Compound; Space group; Functional; Remark; Formation energy referenced to the Im-3m phases of LiSr4Ta3O12 and LiSr4Nb3O12 [meV per atom]
NbTa2Sr4LiO12; I4/mmm; MACE-MPA-0 (machine-learned potential); doubtful: the cell and its end members may not have kept one structure; -0.300
Nb2TaSr4LiO12; I4/mmm; mBEEF; doubtful: the cell and its end members may not have kept one structure; -0.346